RPBE predicts that fluorine impurity at the CSL Σ9 (221)[1-10] symmetric tilt boundary in fcc iridium (one solute per 0.89 nm² of boundary area) (remark: the same calculation in r2SCAN missed its lab check) has a lowest segregation energy, referenced to a substitutional site in bulk Ir (negative values favour segregation) of -1.66 eV. r²SCAN predicts that P at the coincidence interface of Ir(111) with N-terminated TiN(111) (substituting on the most open Ir site, one solute atom per 1.02 nm², matched at 16:13 surface cells, rotated by 13.9°, TiN strained by 0.8% and 0.8%) (remark: not checked against measurements; an idealized interface, with no sites tried inside the TiN; the solute relaxes over 1 Å off that site) has an impurity segregation energy with respect to the substitutional position in bulk Ir (negative = attractive) of -2.33 eV.